Within HSE06 (partly with r²SCAN force constants) + T-matrix and Boltzmann transport, a Hf$_{C}$ center in 4H-SiC (4H polytype, hexagonal C site, charge state +2, Hf relaxed off-center, resembling a vacancy-interstitial pair, free-carrier scattering neglected, defect concentration 1×10²⁰ cm⁻³) (remark: the same calculation in r2SCAN missed its lab check on dopants that give free carriers; the defect's scattering is probably a little low; from a small supercell, whose images affect the defect strongly) is found to have a 300 K lattice thermal conductivity k$_{⊥c}$ of 99.3 W/m-K and a κ$_{ph}$(300 K) along c of 93.3 W/m-K.